Calculations on Y2PBr2 [No. 164] with r2SCAN+rVV10 yield a D_calc of 4.54 g/cm^3, a signed distance to the hull of all other phases (positive above) of -73 meV per atom, a crystal binding energy relative to isolated atoms of 5.07 eV atom⁻¹ and a N(EF) of 0.25 per eV per atom.